Computed values

According to PBEsol, a Ga_Ge center (site 1 of 3) in Ti5Pt3Ni2Ge5 in C2 (site fraction 1/10) has a substitutional energy of 0.76 eV.
At the N12 level, a Sn_W center (11-fold site) in WAl4 in Cm (site fraction 1/6) (remark: doubtful: it includes the strain energy of another functional's geometry) shows a substitutional energy of 2.11 eV.